First-principles data

1. Pd2SnGe(100) surface (Pmn21, no. 31), 5.3 Å film: PET-MAD-S 1.6 (machine-learned potential) specific surface energy 1.09 J/m^2
2. FeNbO4(100) surface (Cmmm, no. 65), 6.5 Å film: DFT (PBEsol) (remark: not the ground state) specific surface energy 0.96 J/m^2
3. Ta3CN2(010) surface (Amm2, no. 38), 9.0 Å film: DFT (PBEsol) specific surface energy 3.81 J/m^2
4. cuprite-type Ag2O(111) surface, 8.1 Å film: DFT-LDA (remark: doubtful: it includes the strain energy of another functional's geometry) specific surface energy 0.74 J/m^2
5. B2NP(11-20) surface (R3m, no. 160), 4.3 Å film: PET-OMat-S (machine-learned potential) specific surface energy 0.87 J/m^2
6. wurtzite BN(11-20) surface, 6.4 Å film: DFT (PBEsol) specific surface energy 2.59 J/m^2
7. ZnSiN2(11-20) surface (R-3m, no. 166), 4.3 Å film: DFT (PBE) specific surface energy 2.26 J/m^2
8. Re2AlB2(110) surface (Cmmm, no. 65), 11.7 Å film: DFT-LDA specific surface energy 3.19 J/m^2
9. Al(111) surface, 9.3 Å film: EAM (force field) specific surface energy 0.87 J/m^2 [experiment: Al (Fm-3m): mean surface energy 0.98 J/m² (crystal-vapor)]
10. Ni2B(100) surface (I4/mcm, no. 140), 9.8 Å film: WC (remark: doubtful: it includes the strain energy of another functional's geometry) specific surface energy 3.06 J/m^2
11. B1 LaAs(001) surface, 9.3 Å film: r2SCAN meta-GGA specific surface energy 0.64 J/m^2
12. TiWTe8(100) surface (P422, no. 89), 6.4 Å film: DFT (PBE) (remark: doubtful: it includes the strain energy of another functional's geometry) specific surface energy 0.05 J/m^2
13. SrPd2BiP(110) surface (I4mm, no. 107), 4.4 Å film: DFT (PBEsol) specific surface energy 0.67 J/m^2
14. scheelite-type YVO4(001) surface (I41/a, no. 88), 11.1 Å film: r2SCAN meta-GGA specific surface energy 0.84 J/m^2
15. CsCl-type KCl(110) surface, 8.1 Å film: PET-OMat-S (machine-learned potential) specific surface energy 0.18 J/m^2 [experiment: KCl (Fm-3m): mean surface energy 0.11 J/m² (298 K)]
16. 3R-LaCuO2(11-20) surface, 5.7 Å film: PBE+U+D3(BJ) (remark: doubtful: it includes the strain energy of another functional's geometry) specific surface energy 1.13 J/m^2
17. SrHfRu2Ge2(100) surface (Pmn21, no. 31), 4.4 Å film: DFT (PBE) specific surface energy 0.96 J/m^2
18. Co3Fe2Ni(110) surface (Pmm2, no. 25), 8.1 Å film: PET-OMat-S (machine-learned potential) specific surface energy 2.08 J/m^2
19. Al2CO(010) surface (Ima2, no. 46), 7.8 Å film: DFT (PBE) specific surface energy 1.30 J/m^2
20. wurtzite ZnSe(10-10) surface, 7.0 Å film: r2SCAN meta-GGA specific surface energy 0.37 J/m^2 [experiment: ZnSe (F-43m): surface energy 0.6 J/m² ((110) face, fracture energy, fracture experiments)]
21. AlCu(11-20) surface (P-6m2, no. 187), 7.0 Å film: DFT (PBEsol) (remark: doubtful: it includes the strain energy of another functional's geometry) specific surface energy 1.25 J/m^2
22. Sr2HfSnO6 (I4/m), (100) surface, 5.7 Å film: SevenNet-l3i5 (machine-learned potential) specific surface energy 0.99 J/m^2
23. 2H-AlP(11-20) surface, 9.7 Å film: DFT-LDA (remark: doubtful: it includes the strain energy of another functional's geometry) specific surface energy 1.03 J/m^2
24. galena (PbS), (001) surface, 6.0 Å film: DFT (PBEsol) (remark: doubtful: it includes the strain energy of another functional's geometry) specific surface energy 0.16 J/m^2
25. GaAs(110) surface, 6.1 Å film: DFT-LDA (remark: doubtful: it includes the strain energy of another functional's geometry) specific surface energy 0.83 J/m^2 [experiment: surface energy 0.76 J/m² (single crystal, (110) face, double cantilever beam)]
26. MoGeSi(110) surface (I4mm, no. 107), 9.3 Å film: DFT (PBE) specific surface energy 1.88 J/m^2
27. WGe2 (I4/mmm), (110) surface, 4.7 Å film: PET-OMAD-S (machine-learned potential) specific surface energy 1.68 J/m^2
28. Ga3Al2P5(11-20) surface (R3m, no. 160), 5.8 Å film: PET-OMAD-S (machine-learned potential) specific surface energy 0.98 J/m^2
29. C54 TiGe2(100) surface (Fddd, no. 70), 8.7 Å film: DFT (PBEsol) specific surface energy 1.77 J/m^2
30. Co2CSe (Pmn21), (100) surface, 8.3 Å film: PW91 (remark: doubtful: it includes the strain energy of another functional's geometry) specific surface energy 0.42 J/m^2
31. In2Al3AsSb4(11-20) surface (R3m, no. 160), 4.4 Å film: PBE+D3(BJ) (remark: doubtful: it includes the strain energy of another functional's geometry) specific surface energy 0.52 J/m^2
32. BaHfCCl (R3m), (11-20) surface, 7.1 Å film: DFT (PBE) specific surface energy 0.63 J/m^2